Simulation summary

Within r²SCAN, sulfur at the selenium position (S_{Se}) in Cd2SeTe [Pmc21] (1 in every 8 substituted) is found to have a calculated widest gap near the Fermi level of 1.031 eV and a calculated gap between filled and empty levels of 1.031 eV.